First-principles data

(H3O)2MgZr2(SO4)6·2H2O [P1] | r2SCAN+rVV10 shifted to the HSE06 gap | index of refraction at 589 nm along a principal axis tilted 41° from a: 1.61 | index of refraction at 589 nm along a principal axis tilted 49° from a: 1.64 | refractive index at 589 nm for light polarized at 39° to b: 1.65
tetragonal Mn2Pt9Al [P4/mmm, #123] | r2SCAN meta-GGA | μ0M: 0.59 T | Fermi-level spin polarization: 16 %
triclinic C11H14N2O4 [P-1, #2] | r2SCAN+rVV10 | hole effective mass at 5° from the a axis: 3.5 mₑ | mh* (3° from b): 38 mₑ
IrTe6Br3 [R-3c] | r2SCAN+rVV10 | bulk modulus: 24 GPa